Computed values

## alpha-tin monosulfide, two-dimensional structure, thickness of 3 layers
HSE06 results
electron affinity: 3.19 eV
experimental value: SnS (Pnma): electron affinity = 3.65 eV (single crystal, 300 K, XPS and IPES)

## orthorhombic SiSe2 in Ibam, neutral Se interstitial, under +1.5% of biaxial strain in the (100) plane, 36-atom cell, Se-rich
r2SCAN+rVV10 results
remark: doubtful: it includes the strain energy of another functional's geometry
formation energy: 0.67 eV

## (100) monoclinic CoCu surface in C2/m, #12, 12.3-Å-thick slab
PBE results
magnetic moment: 0.82 μB/atom

## (110) orthorhombic TiPdSi2 surface in Pmc2_1, #26, 8.8-Å-thick slab
PBE results
remark: doubtful: it includes the strain energy of another functional's geometry
surface energy: 1.03 J/m2